Computed values

[LDA] GaN:P (wurtzite, 4.17% of anion sites substituted), no external stress, supercell composition Ga48P2N46 (remark: the same calculation in r2SCAN+rVV10 missed its lab check): ε∞,⊥ = 5.93, ε∞,∥ = 6.18
[B2GP-PLYP-D3(BJ)//ωB97X-D3(BJ)] gas-phase dissociative ionization e⁻ + InH(NMe2) → In(NMe2)⁺ + H + 2 e⁻ (remark: not checked against measurements): thermodynamic threshold energy at 0 K = 7.80 eV
[PBEsol on HSE06 geometries] sinoite (disilicon dinitride oxide), Al–vacancy defect pair (Al_Si–V_N), charge -1, spin 1/2, about C1 symmetry, nucleus: Si with 1 O at 1.63 Å and 3 N at 1.70 to 1.72 Å, 5.81 Å from the atom with the most spin: N↑ − N↓ in the atom's Voronoi cell = 0.011 electrons
[RPBE//rev-vdW-DF2] SiI4 on the Mo/Si-terminated (110) surface of tetragonal MoSi2 (remark: the same calculation in rev-vdW-DF2 missed its lab check): energy of adsorption (negative = exothermic) = -1.49 eV, formation energy (gas-phase references: HI, SiH4, H2) = -3.81 eV
[r²SCAN+rVV10] substrate-free HfO2 film with a thickness of 8 cation layers, cut parallel to the (101) plane of the polar Pca21 crystal, polar axis along c, 3 O per surface replaced by 2 F each, per 36 Å² cell (remark: not checked against measurements; includes the effect of the field from its faces' net charge; it may have no barrier to the lower form; only metastable): half the slab's total excess 2D stress along the 5.01 Å lattice vector (tensile positive) = 0.41 N/m, half the slab's total excess 2D stress perpendicular to the 5.01 Å lattice vector (tensile positive) = 0.05 N/m, per-face excess shear stress magnitude along the 5.01 Å cell vector = 0.52 N/m
[harmonic transition-state theory on RPBE//rev-vdW-DF2] Si3H8(ads) → SiH3SiH2SiH2(ads) + H(ads) on TiSi2(111) (C54 phase, Si termination, Si precoverage 8.8 nm⁻²), slab cell with a surface area of 1.36 nm² (remark: the reactant is unbound in this method, so this means little): decadic logarithm of the forward rate coefficient in s⁻¹ at 200 °C = 2.7, decadic logarithm of the forward rate coefficient in s⁻¹ at 300 °C = 4.3, decadic logarithm of the forward rate coefficient in s⁻¹ at 400 °C = 5.4
[B3LYP-D4/C-PCM] the intermediate in the aqueous cleavage of the Ga-O bond of Ga(OH)F(H2O)-OGa(OH)2(H2O) (a cluster model of Ga2O3) by HF, 3 further explicit waters, etchant at 1 mol/L, a path on which the metal first binds the new group; at this point: with the bond whole and a new group other than water on the metal: interatomic distance r(Ga-O) for the bond to the departing group = 2.001 Å
[HSE06] Cl_i in a-In-Zn-O (In:Zn = 1:2), site-averaged, EF at the CBM, relative to ½Cl2 (remark: a learned potential made the glass; not checked against measurements): defect formation energy, q = -1 = -0.56 eV
[LAK + Boltzmann transport with a constant mean free path] Lu6Ni2Sn [Immm], r2SCAN-relaxed structure, a < b < c (remark: the same calculation in r2SCAN missed its lab check): Hall carrier density at 295 K from the absolute value of the average Hall coefficient = 1.52 ×10²² cm⁻³, Hall mobility μH at 295 K per nanometer of mean free path = 0.853 cm2/V·s
[optB86b-vdW on r²SCAN geometries] tantalum disilicide [P6222], vacancy-assisted Ni migration, substitutional on the Si site, paired with V_Si (remark: not checked against measurements): Eb(solute–vacancy), with Eb > 0 for attraction = -0.14 eV
[ωB97X-D3(BJ)] gaseous RuOF4⁻, doublet, anion of: tetrafluorooxoruthenium (remark: a ground state's spin is unsure): lowest Hirshfeld spin population (Nα − Nβ) on one F atom = 0.00, maximum Hirshfeld net spin (α − β) at any one fluorine centre = 0.04
[r²SCAN+rVV10] layered hexagonal Ga0.75Sc0.25N doped with 16.7 cat% Y, held flat, 0 GPa, Ga28Sc12Y8N48 quasirandom supercell, single configuration: effective coordination number of nitrogen = 4.0, mean bond length at N sites = 2.066 Å
[r2SCAN] beta-gallium(III) oxide [C2/m], vacancy–H defect pair (V_O–H_i), O site with 3 Ga ligands, mean bond length 1.91 Å, net spin moment 0 μB when the charge is +3 and 1 μB when it is +2, metastable geometry at charge +3 (remark: it has rearranged away from the named sites; one charge is never the lowest (negative U); the pair isn't bound at some charges; such values missed their lab check): reorganisation energy λ for q = +3, starting at the q = +2 equilibrium geometry = 1.61 eV
[ωB97M-V//ωB97X-D3(BJ)] gaseous Ru(NMe2)2, name: bis(dimethylamido)ruthenium (remark: not checked against measurements; a ground state's spin is unsure): adiabatic electron affinity (EA_a) = 0.98 eV, vertical detachment energy (VDE) of the anion = 1.26 eV
[rev-vdW-DF2] H-transfer step from adsorbed CHOH to the Mo(111) surface, CHOH* → HCO* + H*: O–H distance in the transition state, breaking bond = 1.33 Å, ν_imag of the transition state (magnitude, slab frozen) = 1358 cm-1, q_ads(TS), net Bader charge = -1.06 e, change in forward activation energy on including zero-point energy = -0.20 eV
[scalar-relativistic Hartree-Fock] isolated As⁰–I⁰ atom pair, lowest-lying state found, measured from the free-atom dissociation limit (remark: not checked against measurements): E_int at R = 0.7 Å = 864.5 eV, E_int at R = 0.8 Å = 528.4 eV, E_int at R = 0.9 Å = 326.3 eV, E_int at R = 1 Å = 208.0 eV, E_int at R = 1.1 Å = 137.2 eV, E_int at R = 1.2 Å = 92.75 eV